First-principles data

1. Bi1 Sb1 Te3 (R3m), isolated sheet, 1 monolayer: DFT-HSE06 (remark: doubtful) electron affinity 4.21 eV
2. Hf1 S2 Se2 Ti1 (Pm), isolated sheet, 1 monolayer: DFT-PBE (remark: doubtful: it includes the strain energy of another functional's geometry) energy of formation -1.32 eV/atom
3. MgO (magnesia), (0 0 1)-oriented surface, 4.2 Å thick film: DFT-r2SCAN mean distance to the nearest neighbour 2.098 Å, distance between the film's outermost nuclei 2.151 Å, shortest distance between two atoms 2.098 Å
4. CdCl2 (cadmium(II) chloride), isolated sheet, with +0.8% equibiaxial strain applied in the sheet plane: DFT-PBEsol electron affinity 3.99 eV
5. Mg1 S1 Se1 Zn1 (P3m1), (11-20)-oriented surface, 6.0 Å thick film: HSE06@PBE calculated band gap 3.68 eV
6. Pt2 S7 Se1 Sn2 (Cm), isolated sheet, N = 2 layers: DFT-PBEsol (remark: doubtful) electron affinity 5.07 eV
7. Hg1 Mg2 Te5 Zn2 (R3m), (11-20)-oriented surface, 6.8 Å thick film: DFT-PBE surface energy 0.24 J/m2
8. P2 Pb2 S7 (C2), (0 0 1)-oriented surface, 21.8 Å thick film: PW91 electron affinity 3.73 eV